Relaxed structures from a DFT study of Hg on Al's site in Al2O3 (R-3c)

They can include metastable forms, forms that only their symmetry keeps from distorting, and reference structures, such as a clean host or a free molecule. Many lattices were held, and may come from another functional. Learned potentials proposed many of the starting structures, and made any amorphous part.

A supercell with the defect (75 Al, 1 Hg and 114 O atoms, net moment 1 μB), relaxed in HSE06:
190
Lattice="4.7596 10.9917 -4.3321 7.1393 -9.6178 -4.3321 -11.8989 -1.374 -4.3321" pbc="T T T"
Al 0 -0.002 -11.066
Al 0.002 -2.747 -10.583
Al -2.375 1.351 -10.586
Al 2.381 1.367 -10.588
O -3.077 -5.391 -9.756
O -3.093 -2.858 -9.754
O 1.654 -2.86 -9.751
O 4.032 -1.262 -9.763
O 1.456 -0.003 -9.753
O 6.218 0.002 -9.76
O 4.035 1.261 -9.756
O -3.108 5.389 -9.78
O -0.914 -4.122 -9.747
O -0.728 -1.265 -9.74
O -3.299 -0.003 -9.741
O -0.727 1.252 -9.741
O -3.11 2.848 -9.744
O 1.658 2.848 -9.739
O -0.913 4.092 -9.704
Al -4.718 -5.516 -8.935
Al 0.007 -5.495 -8.907
Al -2.374 -1.377 -8.902
Al 2.385 -1.373 -8.917
Al 7.138 -1.375 -8.923
Al -4.763 2.746 -8.9
Al 0.008 2.73 -8.891
Al 4.759 2.745 -8.908
Al -2.379 6.867 -8.915
Al -4.753 -8.249 -8.416
Al -2.37 -4.123 -8.43
Al 2.384 -4.117 -8.424
Al -4.752 0.003 -8.421
Al 0.002 -0.005 -8.423
Al 4.758 0.002 -8.434
Al 9.516 0 -8.424
Al -2.367 4.114 -8.413
Al 2.373 4.114 -8.425
Al -4.774 8.231 -8.411
O -3.833 -9.625 -7.58
O -6.408 -8.393 -7.571
O -1.634 -8.372 -7.581
O -3.95 -6.799 -7.596
O 0.73 -6.759 -7.584
O -1.447 -5.496 -7.583
O 3.299 -5.502 -7.585
O -4.03 -4.239 -7.595
O 0.733 -4.234 -7.582
O 5.478 -4.241 -7.6
O -1.649 -2.638 -7.58
O 3.113 -2.63 -7.597
O 7.904 -2.628 -7.627
O -3.813 -1.362 -7.573
O 0.918 -1.377 -7.585
O 5.699 -1.366 -7.621
O 10.441 -1.373 -7.58
O -6.412 -0.063 -7.592
O -1.643 -0.108 -7.575
O 3.091 -0.091 -7.619
O 7.873 -0.104 -7.585
O -4.028 1.489 -7.579
O 0.726 1.482 -7.579
O 5.486 1.483 -7.584
O 10.247 1.473 -7.574
O -1.46 2.74 -7.567
O 8.059 2.747 -7.578
O -6.213 2.758 -7.581
O 3.302 2.75 -7.586
O -4.026 4.013 -7.589
O 0.729 4.003 -7.576
O 5.485 4.003 -7.58
O -6.417 5.604 -7.571
O -1.651 5.608 -7.591
O 3.085 5.6 -7.58
O -3.835 6.864 -7.589
O 0.912 6.87 -7.59
O -6.418 8.135 -7.565
O -1.655 8.129 -7.593
O -4.029 9.719 -7.591
O -6.045 -5.751 -7.537
O -6.289 -2.423 -7.527
Al -7.151 -6.933 -6.709
Al -2.347 -6.888 -6.742
Al 2.374 -6.87 -6.737
Al -0.002 -2.752 -6.738
Al 9.527 -2.754 -6.748
Al -4.687 -2.743 -6.703
Al 4.784 -2.723 -6.749
Al -7.138 1.394 -6.742
Al -2.379 1.374 -6.734
Al 2.378 1.38 -6.746
Al 7.136 1.376 -6.739
Al -4.761 5.494 -6.74
Al -0.001 5.492 -6.742
Al 4.725 5.476 -6.738
Al -2.378 9.619 -6.746
Al 2.38 -9.615 -6.255
Al -0.007 -5.494 -6.264
Al 4.772 -5.525 -6.281
Al -2.365 -1.359 -6.256
Al 2.361 -1.362 -6.286
Al 7.17 -1.366 -6.289
Al -9.511 2.74 -6.263
Al -4.756 2.749 -6.256
Al -0.003 2.747 -6.252
Al 4.762 2.754 -6.266
Al -2.381 6.868 -6.266
Al 2.371 6.871 -6.255
Al -4.727 -5.547 -6.244
Al -7.131 -1.339 -6.233
Al 7.085 6.873 -6.23
O 6.332 -2.807 -5.572
O 4.037 -1.363 -5.557
O 3.939 -4.054 -5.488
O 4.027 -9.726 -5.41
O 1.651 -8.133 -5.414
O 6.407 -8.133 -5.41
O -0.919 -6.873 -5.419
O 3.837 -6.873 -5.413
O -3.098 -5.616 -5.412
O 1.633 -5.62 -5.416
O 6.418 -5.623 -5.426
O -5.489 -4.019 -5.448
O -0.741 -4.01 -5.423
O -8.063 -2.755 -5.445
O -3.291 -2.744 -5.411
O 1.437 -2.744 -5.427
O -10.261 -1.48 -5.414
O -5.474 -1.472 -5.381
O -0.734 -1.481 -5.41
O -7.87 0.119 -5.414
O -3.106 0.118 -5.412
O 1.643 0.117 -5.419
O 6.422 0.116 -5.424
O -10.435 1.364 -5.424
O -5.678 1.378 -5.413
O -0.924 1.376 -5.409
O 3.829 1.4 -5.423
O -7.862 2.636 -5.418
O -3.109 2.639 -5.413
O 1.647 2.638 -5.415
O 6.413 2.639 -5.419
O -5.483 4.233 -5.416
O -0.73 4.234 -5.42
O 4.025 4.231 -5.418
O -3.303 5.495 -5.425
O 1.454 5.492 -5.423
O 6.205 5.49 -5.409
O -0.73 6.756 -5.43
O 4.015 6.755 -5.406
O 1.648 8.362 -5.425
O 6.374 8.361 -5.362
O 3.826 9.62 -5.409
Al 4.758 -8.247 -4.566
Al -2.381 -4.128 -4.567
Al 2.296 -4.135 -4.559
Al -9.519 0 -4.568
Al -4.753 0.01 -4.562
Al -0.006 0.005 -4.568
Al 4.76 0.049 -4.606
Al -2.378 4.128 -4.582
Al 2.375 4.123 -4.576
Al 4.736 8.244 -4.555
Al 2.378 -6.872 -4.09
Al -4.763 -2.737 -4.08
Al -0.021 -2.743 -4.085
Al -7.132 1.374 -4.093
Al -2.382 1.379 -4.09
Al 2.375 1.376 -4.096
Al 0.001 5.501 -4.094
Al 4.757 5.499 -4.091
Hg 4.743 -2.763 -3.898
O 3.102 -5.374 -3.252
O 0.834 -4.17 -3.262
O 3.307 -0.009 -3.262
O -1.648 2.857 -3.251
O 3.107 2.86 -3.251
O 0.923 4.125 -3.251
O 3.113 5.377 -3.253
O -1.665 -2.86 -3.248
O 2.775 -2.864 -3.196
O -4.028 -1.257 -3.242
O 0.681 -1.241 -3.238
O -6.215 0.004 -3.249
O -1.475 0.01 -3.242
O -4.032 1.267 -3.247
O 0.727 1.265 -3.249
Al -2.386 -1.372 -2.403
Al 2.316 -1.33 -2.378
Al 0.008 2.747 -2.407
Al -0.028 0.008 -1.922
